{"formula": "orthorhombic ordered PdSi0.25Ge0.75", "sg": "Pmm2, No. 25", "xc": "SevenNet-l3i5 (machine-learned potential)", "remark": "without LO-TO splitting", "highest phonon wavenumber at q = 0 (without LO–TO splitting) [cm-1]": 314}